First-principles data

When Sc2AlSi2 [No. 127] is calculated with r2SCAN meta-GGA, the product of λ and the phonons' mean square energy in r2SCAN, with any correction for spin-orbit coupling is 282 meV² and the logarithmic mean energy of the phonons that couple in r2SCAN, with any correction for spin-orbit coupling is 27.9 meV.

When SrMg4Sn2 [P42/mnm] is calculated with Eliashberg theory (on r2SCAN's linear response, with PBEsol's spin-orbit correction), the product of λ and the phonons' mean square energy in r2SCAN, with any correction for spin-orbit coupling is 145 meV² and the logarithmic mean energy of the phonons that couple in r2SCAN, with any correction for spin-orbit coupling is 12.4 meV.

We ran r2SCAN meta-GGA on V3B4 [No. 71] and found that its product of λ and the phonons' mean square energy in r2SCAN, with any correction for spin-orbit coupling is 724 meV² and its logarithmic mean energy of the phonons that couple in r2SCAN, with any correction for spin-orbit coupling is 43.1 meV.

When Sc3As2Se [No. 71] is calculated with r2SCAN meta-GGA, the product of λ and the phonons' mean square energy in r2SCAN, with any correction for spin-orbit coupling is 128 meV² and the logarithmic mean energy of the phonons that couple in r2SCAN, with any correction for spin-orbit coupling is 23.2 meV.

When L21 ErCu2In is calculated with r2SCAN meta-GGA, the product of λ and the phonons' mean square energy in r2SCAN, with any correction for spin-orbit coupling is 58 meV², the logarithmic mean energy of the phonons that couple in r2SCAN, with any correction for spin-orbit coupling is 10.7 meV and the thermodynamic critical field at 0 K is 0 mT.

When CaCu6In6 [No. 71] is calculated with r2SCAN meta-GGA, the product of λ and the phonons' mean square energy in r2SCAN, with any correction for spin-orbit coupling is 63 meV², the logarithmic mean energy of the phonons that couple in r2SCAN, with any correction for spin-orbit coupling is 12.4 meV and the thermodynamic critical field at 0 K is 0 mT.

We ran r2SCAN meta-GGA on Nb5GaB2 [No. 140] and found that its product of λ and the phonons' mean square energy in r2SCAN, with any correction for spin-orbit coupling is 268 meV² and its logarithmic mean energy of the phonons that couple in r2SCAN, with any correction for spin-orbit coupling is 24.2 meV.

We ran r2SCAN meta-GGA on Ti4GaC3 [No. 194] and found that its product of λ and the phonons' mean square energy in r2SCAN, with any correction for spin-orbit coupling is 318 meV² and its logarithmic mean energy of the phonons that couple in r2SCAN, with any correction for spin-orbit coupling is 24.8 meV.

When Ru2B3 [No. 194] is calculated with r2SCAN meta-GGA, the product of λ and the phonons' mean square energy in r2SCAN, with any correction for spin-orbit coupling is 302 meV² and the logarithmic mean energy of the phonons that couple is 36.7 meV.

When CaMg8 [No. 139] is calculated with r2SCAN meta-GGA, the product of λ and the phonons' mean square energy in r2SCAN, with any correction for spin-orbit coupling is 125 meV² and the logarithmic mean energy of the phonons that couple in r2SCAN, with any correction for spin-orbit coupling is 17.3 meV.

We ran r2SCAN meta-GGA on hexagonal ZrP [P63/mmc] and found that its product of λ and the phonons' mean square energy in r2SCAN, with any correction for spin-orbit coupling is 178 meV² and its logarithmic mean energy of the phonons that couple is 21.2 meV.

We ran Eliashberg theory (on r2SCAN's linear response, with PBEsol's spin-orbit correction) on Sn4Sb3 [R-3m] and found that its product of λ and the phonons' mean square energy in r2SCAN, with any correction for spin-orbit coupling is 56 meV² and its logarithmic mean energy of the phonons that couple in r2SCAN, with any correction for spin-orbit coupling is 9.3 meV.

When Li3ZnAl2 [No. 11] is calculated with r2SCAN meta-GGA, the product of λ and the phonons' mean square energy in r2SCAN, with any correction for spin-orbit coupling is 214 meV² and the logarithmic mean energy of the phonons that couple in r2SCAN, with any correction for spin-orbit coupling is 24.4 meV.

We ran Eliashberg theory (on r2SCAN's linear response, with PBEsol's spin-orbit correction) on Ta2BS [P63/mmc] and found that its product of λ and the phonons' mean square energy in r2SCAN, with any correction for spin-orbit coupling is 419 meV² and its logarithmic mean energy of the phonons that couple in r2SCAN, with any correction for spin-orbit coupling is 20.0 meV.

When PtIrTe3 [No. 166] is calculated with Eliashberg theory (on r2SCAN's linear response, with PBEsol's spin-orbit correction), the product of λ and the phonons' mean square energy in r2SCAN, with any correction for spin-orbit coupling is 97 meV² and the logarithmic mean energy of the phonons that couple in r2SCAN, with any correction for spin-orbit coupling is 10.0 meV.

We ran Eliashberg theory (on r2SCAN's linear response, with PBEsol's spin-orbit correction) on Zr2ZnSb3 [No. 115] and found that its product of λ and the phonons' mean square energy in r2SCAN, with any correction for spin-orbit coupling is 107 meV² and its logarithmic mean energy of the phonons that couple in r2SCAN, with any correction for spin-orbit coupling is 12.8 meV.